1. tetragonal CeSbTe (No. 129): r2SCAN (remark: doubtful: the cell isn't fully relaxed) calculated band gap 0.00 eV
2. tetragonal La12Y3Sc (No. 123), neutral Y on the La site (site 3 of 5), 32-atom supercell, referenced to the pure elements: PBEsol formation energy 0.03 eV
3. Sc2PAs (R-3m), neutral As vacancy, 28-atom cell: TM density of states within about 0.4 eV of the Fermi level 0.258 states/eV per atom
4. TaS2 (R-3m), Nb substituting for Ta, 1 in 8: BEEF-vdW density of states within about 0.4 eV of the Fermi level 0.467 states/eV per atom